Simulation summary

With DFT-r2SCAN, we obtain for the (111) Sr$_2$LuNbO$_6$ double perovskite surface a surface energy γ of 1.2 J m-2.
With r2SCAN+rVV10, we obtain for the (211) ordered In$_{0.5}$Al$_{0.5}$Bi surface (I-42d) a surface energy γ of 0.6 J m-2.
Calculations on the (001) Hf1 N1 Ta2 surface (P4/nmm) with DFT-PBEsol yield a surface energy γ of 2.1 J m-2.
With DFT-r2SCAN, we obtain for the (150) In2 S1 Te2 surface (Imm2) (remark: perhaps lowered by a distortion) a surface energy γ of 0.3 J m-2.
With DFT-r2SCAN, we obtain for the (110) NaGaGe$_2$O$_6$ clinopyroxene surface a surface energy γ of 0.7 J m-2.
Calculations on the (211) Bi1 Li2 Tl1 surface (Fm-3m) with r2SCAN+rVV10 yield a surface energy γ of 0.5 J m-2.
With r2SCAN+rVV10, we obtain for the (11-26) In1 Sn1 Te2 surface (R-3m) a surface energy γ of 0.4 J m-2.
Calculations on the (100) surface of stephanite (Ag$_5$SbS$_4$) with r2SCAN+rVV10 yield a surface energy γ of 0.5 J m-2.
Calculations on the (11-2) As1 Zn1 Zr2 surface (P2$_1$/m) with DFT-r2SCAN yield a surface energy γ of 1.5 J m-2.
With DFT-r2SCAN, we obtain for the (20-3) surface of Mg16Sn8Ge8P31N (P1) a surface energy γ of 0.8 J m-2.
Calculations on the (113) surface of Pt5SnSi (P4/mmm) with DFT-r2SCAN yield a surface energy γ of 1.7 J m-2.
With DFT-r2SCAN, we obtain for the (110) C1 Cr3 Nb3 surface (Fd-3m) (spin polarisation off) a surface energy γ of 3.1 J m-2.